DFT results

Task: estimate the DFT (PBEsol) result for a single W adatom on the Cu(111) surface whose outermost layer is one-quarter Al (remark: not checked against measurements; functionals disagree on its spin; the added element's arrangement is assumed).
Answer: Ea for hopping along the fast-diffusion direction 0.292 eV and surface exchange barrier 0.641 eV

Task: estimate the r2SCAN+rVV10 result for a single Ti adatom on Ir(111) with both in-plane lattice constants reduced by 1.5% (remark: not checked against measurements).
Answer: Ea for hopping along the fast-diffusion direction 0.395 eV

Q: What does r2SCAN+rVV10 give for H_1 on Al(110) (remark: this method missed its lab check on barriers)?
A: The Ea for hopping along the fast-diffusion direction is 0.292 eV and the activation energy for adatom hopping in the second easiest direction is 0.425 eV.

Q: What does r2SCAN+rVV10 give for Sb_1 on Rh(100) (remark: this method missed its lab check on barriers; the program warned about an electronic state)?
A: The Ea for hopping along the fast-diffusion direction is 1.065 eV and the surface exchange barrier is 1.601 eV.